First-principles data

We ran a learned potential, on slabs that it relaxed and DFT didn't on ScV2O4 (space group Fd-3m) and found that its weighted surface energy ⟨γ⟩ from the Wulff construction (slabs optimised with an ML potential, not with DFT) is 1.29 J/m^2, its Wulff area fraction of the main facet family from slabs relaxed with a machine-learning potential but not with DFT is 92 %, its flatness of the Wulff polyhedron based on surface slabs relaxed only with a machine-learned force field is 1, its Wulff shape elongation (MLIP-relaxed slabs, no DFT relaxation) is 1 and its sphericity of the equilibrium crystal shape from slabs relaxed with a machine-learning potential rather than DFT is 0.84.
We ran a learned potential, on slabs that it relaxed and DFT didn't on NaGdRu3Si3 (space group P4/nmm) and found that its weighted surface energy ⟨γ⟩ from the Wulff construction (slabs optimised with an ML potential, not with DFT) is 0.76 J/m^2, its Wulff area fraction of the main facet family from slabs relaxed with a machine-learning potential but not with DFT is 77 %, its flatness of the Wulff polyhedron based on surface slabs relaxed only with a machine-learned force field is 6.13, its Wulff shape elongation (MLIP-relaxed slabs, no DFT relaxation) is 1 and its sphericity of the equilibrium crystal shape from slabs relaxed with a machine-learning potential rather than DFT is 0.56.
We ran a learned potential, on slabs that it relaxed and DFT didn't on C15 CsBi2 and found that its weighted surface energy ⟨γ⟩ from the Wulff construction (slabs optimised with an ML potential, not with DFT) is 0.30 J/m^2, its Wulff area fraction of the main facet family from slabs relaxed with a machine-learning potential but not with DFT is 47 %, its flatness of the Wulff polyhedron based on surface slabs relaxed only with a machine-learned force field is 1, its Wulff shape elongation (MLIP-relaxed slabs, no DFT relaxation) is 1 and its sphericity of the equilibrium crystal shape from slabs relaxed with a machine-learning potential rather than DFT is 0.98.
When La2GeTe (space group P42/mmc) (face: (0 0 1)) is calculated with a learned potential, on slabs that it relaxed and DFT didn't, the weighted surface energy ⟨γ⟩ from the Wulff construction (slabs optimised with an ML potential, not with DFT) is 0.70 J/m^2, the Wulff area fraction of the main facet family from slabs relaxed with a machine-learning potential but not with DFT is 54 %, the flatness of the Wulff polyhedron based on surface slabs relaxed only with a machine-learned force field is 1, the Wulff shape elongation (MLIP-relaxed slabs, no DFT relaxation) is 1.02, the sphericity of the equilibrium crystal shape from slabs relaxed with a machine-learning potential rather than DFT is 0.84 and the Wulff area fraction of {001} from slabs relaxed with a machine-learned potential and not with DFT is 34 %.
We ran a learned potential, on slabs that it relaxed and DFT didn't on YAG (Y3Al5O12) (space group Ia-3d) and found that its weighted surface energy ⟨γ⟩ from the Wulff construction (slabs optimised with an ML potential, not with DFT) is 2.11 J/m^2, its Wulff area fraction of the main facet family from slabs relaxed with a machine-learning potential but not with DFT is 49 %, its flatness of the Wulff polyhedron based on surface slabs relaxed only with a machine-learned force field is 1, its Wulff shape elongation (MLIP-relaxed slabs, no DFT relaxation) is 1 and its sphericity of the equilibrium crystal shape from slabs relaxed with a machine-learning potential rather than DFT is 0.97.
When KLiZnGeP4 (space group I-4) (face: (0 0 1)) is calculated with a learned potential, on slabs that it relaxed and DFT didn't, the weighted surface energy ⟨γ⟩ from the Wulff construction (slabs optimised with an ML potential, not with DFT) is 0.60 J/m^2, the Wulff area fraction of the main facet family from slabs relaxed with a machine-learning potential but not with DFT is 29 %, the flatness of the Wulff polyhedron based on surface slabs relaxed only with a machine-learned force field is 1.66, the Wulff shape elongation (MLIP-relaxed slabs, no DFT relaxation) is 1, the sphericity of the equilibrium crystal shape from slabs relaxed with a machine-learning potential rather than DFT is 0.92 and the Wulff area fraction of {001} from slabs relaxed with a machine-learned potential and not with DFT is 29 %.
We ran a learned potential, on slabs that it relaxed and DFT didn't on AgCu4O5 (space group I4/m) (face: (0 0 1)) and found that its weighted surface energy ⟨γ⟩ from the Wulff construction (slabs optimised with an ML potential, not with DFT) is 0.57 J/m^2, its Wulff area fraction of the main facet family from slabs relaxed with a machine-learning potential but not with DFT is 48 %, its flatness of the Wulff polyhedron based on surface slabs relaxed only with a machine-learned force field is 2.33, its Wulff shape elongation (MLIP-relaxed slabs, no DFT relaxation) is 1, its sphericity of the equilibrium crystal shape from slabs relaxed with a machine-learning potential rather than DFT is 0.80 and its Wulff area fraction of {001} from slabs relaxed with a machine-learned potential and not with DFT is 48 %.
When Sr3IrO6 (space group Ia-3) is calculated with a learned potential, on slabs that it relaxed and DFT didn't, the weighted surface energy ⟨γ⟩ from the Wulff construction (slabs optimised with an ML potential, not with DFT) is 0.51 J/m^2, the Wulff area fraction of the main facet family from slabs relaxed with a machine-learning potential but not with DFT is 100 %, the flatness of the Wulff polyhedron based on surface slabs relaxed only with a machine-learned force field is 1, the Wulff shape elongation (MLIP-relaxed slabs, no DFT relaxation) is 1 and the sphericity of the equilibrium crystal shape from slabs relaxed with a machine-learning potential rather than DFT is 0.85.
When 2H-BaNiO3 (space group P63/mmc) is calculated with a learned potential, on slabs that it relaxed and DFT didn't, the weighted surface energy ⟨γ⟩ from the Wulff construction (slabs optimised with an ML potential, not with DFT) is 1.04 J/m^2, the Wulff area fraction of the main facet family from slabs relaxed with a machine-learning potential but not with DFT is 66 %, the flatness of the Wulff polyhedron based on surface slabs relaxed only with a machine-learned force field is 1, the Wulff shape elongation (MLIP-relaxed slabs, no DFT relaxation) is 2.09 and the sphericity of the equilibrium crystal shape from slabs relaxed with a machine-learning potential rather than DFT is 0.88.
We ran a learned potential, on slabs that it relaxed and DFT didn't on fcc La (space group Fm-3m) and found that its weighted surface energy ⟨γ⟩ from the Wulff construction (slabs optimised with an ML potential, not with DFT) is 0.93 J/m^2, its Wulff area fraction of the main facet family from slabs relaxed with a machine-learning potential but not with DFT is 39 %, its flatness of the Wulff polyhedron based on surface slabs relaxed only with a machine-learned force field is 1, its Wulff shape elongation (MLIP-relaxed slabs, no DFT relaxation) is 1 and its sphericity of the equilibrium crystal shape from slabs relaxed with a machine-learning potential rather than DFT is 0.95.
We ran a learned potential, on slabs that it relaxed and DFT didn't on Cu3In5As2Se6 (space group I-43m) and found that its weighted surface energy ⟨γ⟩ from the Wulff construction (slabs optimised with an ML potential, not with DFT) is 0.59 J/m^2, its Wulff area fraction of the main facet family from slabs relaxed with a machine-learning potential but not with DFT is 100 %, its flatness of the Wulff polyhedron based on surface slabs relaxed only with a machine-learned force field is 1, its Wulff shape elongation (MLIP-relaxed slabs, no DFT relaxation) is 1 and its sphericity of the equilibrium crystal shape from slabs relaxed with a machine-learning potential rather than DFT is 0.90.
We ran a learned potential, on slabs that it relaxed and DFT didn't on SrPdC4 (space group P6/mmm) and found that its weighted surface energy ⟨γ⟩ from the Wulff construction (slabs optimised with an ML potential, not with DFT) is 0.81 J/m^2, its Wulff area fraction of the main facet family from slabs relaxed with a machine-learning potential but not with DFT is 59 %, its flatness of the Wulff polyhedron based on surface slabs relaxed only with a machine-learned force field is 4.77, its Wulff shape elongation (MLIP-relaxed slabs, no DFT relaxation) is 1 and its sphericity of the equilibrium crystal shape from slabs relaxed with a machine-learning potential rather than DFT is 0.65.